When In3GaAsSb3 (Pm) (in the In3GaPSb3 lattice) is calculated with r2SCAN, the lowest optical phonon at the zone centre (negative if imaginary) is 29.73 cm⁻¹.
When In7AlP8 (F-43m) is calculated with PBEsol, the calculated smallest direct gap is 0.844 eV.
When Ga3In2P4Sb (Cm) is calculated with r2SCAN, the formation energy is -0.37 eV per atom.
When chalcopyrite ZnSnAs2 (-2.4% uniaxial deformation along [001], cell otherwise fixed) is calculated with HSE06 (remark: without LO-TO splitting), the highest zone-center phonon frequency is 244 cm⁻¹.